Calculated properties

Compound & Case & Theory & Remark & E$_B$ of occupied level 37 (numbered from the HOMO, degenerate levels grouped) [eV] & E$_B$ of occupied level 38 (numbered from the HOMO, degenerate levels grouped) [eV] & E$_B$ of occupied level 39 (numbered from the HOMO, degenerate levels grouped) [eV] & E$_B$ of occupied level 40 (numbered from the HOMO, degenerate levels grouped) [eV] & E$_B$ of occupied level 41 (numbered from the HOMO, degenerate levels grouped) [eV] & E$_B$ of occupied level 42 (numbered from the HOMO, degenerate levels grouped) [eV] \\
\hline
gaseous Cu(hfac)2 & name: bis(hexafluoroacetylacetonato)copper & G0W0@ωB97X-D3(BJ)//ωB97X-D3(BJ) & not checked against measurements & 18.4 & 18.5 & 18.6 & 18.8 & 19.0 & 19.0 \\